We ran DFT-r2SCAN on tetragonal Na₇CN₂ (P4/mmm, no. 123) and found that its net transport spin polarization along the majority-spin direction is 0.00 %, its minimum directional plasma frequency is 1.15 eV, its maximum directional plasma frequency ω_p,max is 4.65 eV, its ρλ product is 26.6 10⁻¹⁶ Ω m², its ρλ along the best axis is 18.4 10⁻¹⁶ Ω m² and its resistivity × electron MFP, worst axis is 224.7 10⁻¹⁶ Ω m².
When the (10-12) surface of CsSb(SO4)2 (P-3) is calculated with r²SCAN+rVV10, the surface energy γ is 0.29 J m-2.
We ran r²SCAN, from the elastic constants on tetragonal AlC₂P (P4̄m2, no. 115) and found that its polycrystalline longitudinal sound velocity is 11.59 km s⁻¹, its polycrystalline transverse sound velocity is 7.24 km s⁻¹ and its Debye temperature (T_D) derived from the elastic tensor is 1073 K.
We ran a fit to the RPA's screening (on r²SCAN's bands) on trigonal MgCd₄Ge₂Te₄Se₃ (P3m1, no. 156) and found that its range-separation parameter is 1.13 Å⁻¹.
When triclinic Ga₃AlTeSe₃ (P1, no. 1) is calculated with r²SCAN+D4, the elastic shear modulus is 14 GPa and the Young's modulus E is 34 GPa.
We ran DFT-r2SCAN on layered perovskite Nd₂Ti₂O₇ (temperature: 300) and found that its lattice thermal conductivity along the c axis at room temperature (BTE, r2SCAN) is 1.97 W/mK.
When monoclinic Cu(BF₄)F (C2/c, no. 15) is calculated with HSE06, on the structure from r²SCAN+U+rVV10, the ε_∞ is 2.00.
We ran DFT-r2SCAN on L10 NiPt (P4/mmm, no. 123) and found that its density is 16.06 g/cc, its energy above the convex hull of competing phases is -14 meV per atom, its cohesive energy per atom is 5.27 eV per atom and its DOS at the Fermi level is 1.00 per eV per atom.
We ran DFT-r2SCAN on the (110) face of tetragonal intermetallic Fe₂Pd (I4/mmm, no. 139) and found that its surface energy γ is 1.91 J m-2.
When Be2AsN3 (Imm2) (temperature: 300, bands: hse06, carriers: holes, doping: 19) is calculated with derived from HSE06 and from r²SCAN's bands fitted to HSE06's (with spin-orbit coupling), the calculated band gap including spin-orbit coupling is 3.94 eV.
When monoclinic copper cadmium aluminum telluride CuCdAlTe₃ (Cm, no. 8) is calculated with r²SCAN+rVV10, the incompressibility is 52 GPa.
We ran DFT-r2SCAN on cubic strontium calcium bismuth telluride SrCa₃BiTe₃ (Pm3̄m, no. 221) and found that its incompressibility is 36 GPa.
We ran r²SCAN+rVV10 on tetragonal cadmium zinc telluride Cd₂ZnTe₃ (P4₂/mmc, no. 131) and found that its E_f is -0.34 eV per atom.
When Zn2HfTiN4 (Pmn21) is calculated with DFT-HSE06, the E_f is -0.98 eV per atom.
When the (132) face of orthorhombic ScTc₂SiC (Cmcm, no. 63) is calculated with DFT-r2SCAN, the surface energy γ is 2.08 J m-2.
When monoclinic NaCaLa₂Rh₄O₁₂ (Pm, no. 6) is calculated with DFT-r2SCAN, the elastic shear modulus is 65 GPa and the Young's modulus E is 174 GPa.
When tetragonal Lu₂BiGa₃Mo₂O₁₂ (I4₁/acd, no. 142) is calculated with r²SCAN+U, the incompressibility is 168 GPa.
We ran DFT-PBEsol on orthorhombic rhodium germanide Rh₃Ge₂ (Cmcm, no. 63) and found that its density is 10.48 g/cc, its energy above the convex hull of competing phases is 39 meV per atom and its DOS at the Fermi level is 0.59 per eV per atom.
When ZnMoN2 (P63/mmc) is calculated with DFT-r2SCAN, the E_f is -0.42 eV per atom.
We ran DFT-r2SCAN on hexagonal hafnium tantalum nitride HfTaN₂ (P6₃/mmc, no. 194) and found that its volume per atom is 11.0 Å3/atom.
When orthorhombic Bi₄Se₃S₃ (Pmc2₁, no. 26) is calculated with perturbation theory (r²SCAN), the ε_inf specified in the AMSET settings is 13.6.
When the (001) face of monoclinic CuB₃SeS₃ (C2/m, no. 12) is calculated with DFT-r2SCAN, the surface energy γ is 0.51 J m-2.
We ran DFT-r2SCAN on the (012) face of orthorhombic tungsten ruthenium silicide WRuSi (Pnma, no. 62) and found that its work function is 4.58 eV.
We ran DFT-r2SCAN on thiospinel CuTi2S4 (Fd-3m) and found that its incompressibility is 100 GPa.